Calculated properties

Formula  Case  Theory  Remark  Result
clean W(110) surface  reaction Hf(MeCp)2Me2 → C14H19Hf* + H* (by C-H scission; Hf(MeCp)2Me2 = dimethylbis(methylcyclopentadienyl)hafnium) at a full inhibitor layer of bis(dimethylamino)dimethylsilane (bound by SiMe2(NMe2)2 → SiC4H12N* + C2H6N*; 1.3 per nm²), 1.48 nm² slab cell, gas phase at 10 Pa  transition-state theory on r2SCAN+rVV10  not checked against measurements; assumes that the H is carried off; the inhibitors move aside, over an unknown barrier; with estimated vibrations  log10 of the net rate per site in s⁻¹, ignoring competing reactions (150 °C) -9.8; log10 of the net rate per site in s⁻¹, ignoring competing reactions (250 °C) -8.5; log10 of the net rate per site in s⁻¹, ignoring competing reactions (350 °C) -7.7
pristine TiN(100)  reaction TiI4 → TiI3* + I* at a full inhibitor layer of butanethiol (bound by BuSH → C4H9S* + ½ H2; 5.6 per nm²), less one molecule per cell,, 1.78 nm² supercell  optB88-vdW//r2SCAN+rVV10  not checked against measurements; the inhibitors move aside, over an unknown barrier; the reference layer relaxed to a lower form  transition-state energy (relative to the separated reactants) 0.68 eV; activation barrier (from the adsorbed state) 1.41 eV; shift of the transition-state energy by the inhibitor (inhibited less uninhibited surface, each at its best site) 3.98 eV; reaction energy (from the separated reactants to the adsorbed products) 0.19 eV
SiOCH, modeled as methylated amorphous SiO<sub>2</sub> with 2.8 Si-CH<sub>3</sub> and 1.4 OH per nm²  reaction O-H* + AlHMe2 → O-AlHMe* + CH4 (AlHMe2 = hydridodimethylaluminium) at a full inhibitor layer of (dimethylamino)trimethylsilane (bound by SiMe3(NMe2) + H* → SiC3H9* + C2H7N; 0.7 per nm²), 1.45 nm² slab cell, gas phase at 10 Pa  transition-state theory on ωB97M-V//r2SCAN+rVV10  not checked against measurements; one patch of a glass that a learned potential made; the slab may have a lower form; with estimated vibrations  log10 of the net rate per site in s⁻¹, ignoring competing reactions (150 °C) -9.5; log10 of the net rate per site in s⁻¹, ignoring competing reactions (250 °C) -8.0; log10 of the net rate per site in s⁻¹, ignoring competing reactions (350 °C) -6.9
bare Cu(100)  tetrakis(dimethylamido)hafnium adsorbed on a full inhibitor layer of butanethiol (bound by BuSH → C4H9S* + ½ H2; 5.9 per nm²), less one molecule per cell,, 1.01 nm² cell  optB88-vdW//r2SCAN+rVV10  not checked against measurements; the reference layer relaxed to a lower form  molecular adsorption energy (negative if bound) -0.94 eV
bare Ru(0001)  tris(acetylacetonato)ruthenium adsorbed on a full inhibitor layer of (dimethylamino)trimethylsilane (bound by SiMe3(NMe2) → SiC5H14N* + ½ H2; 1.9 per nm²), 1.57 nm² cell  r2SCAN+rVV10  -  shortest distance from the molecule's O to an inhibitor's H 2.49 Å; height of the precursor's Ru above the undisturbed layer's top heavy atom 2.7 Å; net Bader charge of the adsorbed molecule -0.22 e
amorphous HfO<sub>2</sub> (6.7 OH nm⁻²) with co-adsorbed WCl<sub>4</sub> and Cl from WCl<sub>5</sub> dissociation  H2 adsorbed, 1.19 nm² slab cell, gas phase at 10 Pa  transition-state theory on HSE06-D3(BJ)//r2SCAN+rVV10  not checked against measurements; one patch of a glass that a learned potential made  log10 of the equilibrium fractional coverage by the intact molecule, ignoring reactions (250 °C) -8.1
amorphous Si3N4 with 4.3 NH2 and 4.3 NH per nm², carrying the product of N-H* + Ru(acac)3 → N-Ru(acac)2* + Hacac  reaction Ru(acac)2* + H2 → RuH(acac)* + Hacac, 2.33 nm² cell  r2SCAN+rVV10  not checked against measurements; a higher saddle may lie on the way; an approximate top, which may be no true saddle; its edge-sharing tetrahedra may be unusually reactive; one patch of a glass that a learned potential made; the slab has a lower form  activation barrier (from the adsorbed state) 1.21 eV; transition-state energy (relative to the separated reactants) 1.11 eV